With GGA-PBEsol, we obtain for trigonal CoNi$_{2}$In$_{3}$ (P-3m1) a heat of formation of -0.1 eV/atom. With PET-OMat-S (machine-learned potential), we obtain for MnFe2PtNi2 (C2/m) a cell volume per atom of 12 Å³/atom. Calculations on tetragonal Ta$_{6}$Mo (I4/mmm) (-4.5% biaxial strain in the (110) plane) with GGA-PBEsol yield a cell volume per atom of 17 Å³/atom. With DD-r²SCANH, we obtain for monoclinic Y$_{2}$S$_{3}$ (P2$_{1}$/m) a calculated smallest direct gap of 2.820 eV. In experiments on Y2S3 (monoclinic, P21/m), the band gap is 2.58 eV. With EAM (force field), we obtain for hexagonal MoNi$_{5}$ (P-62m) a Voigt–Reuss–Hill shear modulus of 48.53 GPa, an E$_{Hill}$ of 131.5 GPa, an elastic stiffness constant C$_{11}$ of 245.5 GPa, an elastic stiffness constant C$_{12}$ of 160.0 GPa, an elastic stiffness constant C$_{13}$ of 74.04 GPa and an elastic stiffness constant C$_{33}$ of 258.4 GPa. With GGA-PBEsol, we obtain for SrLaFe2O5 (P4/mmm) a heat of formation of -2.2 eV/atom. Calculations on hexagonal Hf$_{3}$Rh$_{2}$PdAl$_{3}$ (P-62m) (-2% biaxial strain in the (0001) plane) with GGA-PBEsol yield a cell volume per atom of 16 Å³/atom. With HSE, we obtain for monoclinic NbWCo$_{3}$ (Cc) a calculated bandgap energy of 0.0 eV. Calculations on rhombohedral InAlSb$_{2}$ (R3m) with r²SCAN yield a lowest zone-center optical phonon frequency (negative if imaginary) of 42.17 cm⁻¹. Calculations on Pt2Tl3 (P-3m1) with HSE yield a cell volume per atom of 22 Å³/atom. Calculations on FePt2Ni (P4/mmm) (+0.75% biaxial strain in the (001) plane) with r²SCAN yield a relative change in the (001) interplanar spacing of -0.874 %. With HSE, we obtain for tetragonal MgCd$_{2}$ZnSe$_{4}$ (P-42m) a heat of formation of -0.9 eV/atom. Calculations on orthorhombic Sr$_{2}$Cu$_{3}$O$_{5}$ (Immm) (-2.25% biaxial strain in the (001) plane, other dimensions held) with r²SCAN yield a calculated bandgap energy of 0.0 eV. With GGA-PBEsol, we obtain for orthorhombic Ni$_{3}$Co$_{3}$Ga$_{2}$ (Pmmm) (+3.6% biaxial strain in the (001) plane) a largest Ga–ligand distance in the first coordination shell of 2.592 Å and a relative change in the (001) interplanar spacing of -4.852 %. Calculations on orthorhombic Ta$_{5}$V$_{3}$N$_{8}$ (Amm2) with HSE yield a heat of formation of -1.2 eV/atom. Calculations on monoclinic RbCaVI$_{2}$Cl$_{4}$ (C2) (spins alternating (010) planes) with WC (remark: doubtful: it includes the strain energy of another functional's geometry) yield a total energy referenced to the ferromagnetically initialised calculation of 9.83 meV per V atom. With PBEsol+DMFT, we obtain for tetragonal LaNiGa$_{3}$ (I4mm) (-0.75% uniaxial strain along [001]) a long-time d-shell moment in the paramagnet (maximum over sites) of 0.039 μB, a largest instantaneous d-electron local moment of 0.983 μB and a quasiparticle mass enhancement of 1.088. Calculations on hexagonal CaLaPt$_{2}$Ni$_{6}$B$_{2}$ (P6/mmm) with GGA-PBEsol yield a heat of formation of -0.5 eV/atom. With PET-OMat-S (machine-learned potential), we obtain for monoclinic Mg$_{3}$CdHf$_{4}$Pt$_{6}$ (Pm) a cell volume per atom of 19 Å³/atom. With GGA-PBEsol, we obtain for orthorhombic Sr$_{2}$ZnPAs (Cmc2$_{1}$) a Voigt–Reuss–Hill shear modulus of 30.35 GPa, an E$_{Hill}$ of 75.69 GPa, a Poisson's ratio (Hill) of 0.247, a longitudinal acoustic velocity (polycrystalline average) of 4.469 km s⁻¹ and a transverse sound velocity v$_{t}$ of the polycrystalline aggregate of 2.591 km s⁻¹. With GGA-PBEsol, we obtain for monoclinic SnGe$_{4}$C (Cm) (-1% uniaxial strain along [001]) a cell volume per atom of 20 Å³/atom. With GGA-PBEsol, we obtain for PtTi (C2/m) an electronic density of states near the Fermi level (within about 0.4 eV) of 1.032 states/eV per atom and an energy relative to the P213 phase of -65.04 meV/atom. With HSE, we obtain for HfMoSe₄ (#164) a calculated bandgap energy of 0.0 eV. With GGA-PBEsol, we obtain for orthorhombic NbGe$_{2}$ (Pnma) a heat of formation of -0.3 eV/atom. As measured, NbGe2 (hexagonal, P6222) has a formation enthalpy of -87.1 kJ/mol (298 K, derived from disproportionation temperature and thermodynamic data). Calculations on ZrV2Te4 (Cm) with HSE yield a calculated bandgap energy of 0.2 eV. With HSE, we obtain for trigonal MoSiGe (P3$_{2}$12) (-0.75% biaxial strain in the (11-20) plane) a calculated smallest direct gap of 0.935 eV. Calculations on monoclinic Rb$_{4}$RuO$_{4}$ (C2/m) with HSE yield a calculated bandgap energy of 2.0 eV. Calculations on hexagonal Zr$_{6}$MnSn$_{2}$ (P-62m) (at 2 GPa) with PBEsol+DMFT yield a long-time d-shell moment in the paramagnet (maximum over sites) of 0.427 μB, a largest instantaneous d-electron local moment of 2.039 μB and a quasiparticle mass enhancement of 1.087. Calculations on Pt2Ag3 (I4/mmm) (on the lattice of Pt2Pd3) with r²SCAN yield a calculated bandgap energy of 0.0 eV. With r²SCAN, we obtain for rhombohedral KPbBr$_{3}$ (R-3c) a heat of formation of -1.5 eV/atom. With r²SCAN, we obtain for hexagonal ZrIrPb (P-62m) an electronic density of states near the Fermi level (within about 0.2 eV) of 0.193 states/eV per atom. With HSE, we obtain for monoclinic In$_{3}$CdBi (P2$_{1}$/m) a heat of formation of 0.0 eV/atom.